Calculated properties

the cesium zinc chloride Cs₃ZnCl₅ (I4/mcm) was studied in r2SCAN+rVV10, where its number of 5p electrons per cesium atom in filled states equals 6.0, its mean energy of the filled cesium 5p states measured from the valence band edge equals -6.20 eV, its number of 3d electrons per zinc atom in filled states equals 10, its mean energy of the filled zinc 3d states measured from the valence band edge equals -5.12 eV, its number of 3p electrons per chlorine atom in filled states equals 5.7 and its mean energy of the filled chlorine 3p states measured from the valence band edge equals -1.23 eV.

YAu₅ intermetallic (Cm) was studied in r²SCAN, where its imaginary part of the interband dielectric function at 0.5 eV equals 137, its imaginary part of the interband dielectric function at 0.75 eV equals 49, its imaginary part of the interband dielectric function at 1 eV equals 22, its imaginary part of the interband dielectric function at 1.25 eV equals 17, its imaginary part of the interband dielectric function at 1.5 eV equals 20 and its imaginary part of the interband dielectric function at 2 eV equals 17.

Within r2SCAN+rVV10 shifted to the HSE06 gap, elpasolite Cl₆Cs₂KSc is found to have a refractive index extrapolated to infinite wavelength of 1.66, a high-frequency dielectric constant ε∞ of 2.76, a refractive index at a wavelength of 589 nm of 1.69, an Abbe number of 40, a direct-transition absorption onset at α = 1 × 10⁴ cm⁻¹ of 5.90 eV and a computed optical absorption onset relative to Eg of 0.19 eV.

Within r2SCAN+rVV10 shifted to the HSE06 gap, WSeS (tungsten sulfoselenide) (P6̄m2) is found to have a refractive index at 589 nm (E ⊥ c) of 4.54 and an index of refraction along c at a wavelength of 589 nm of 3.16.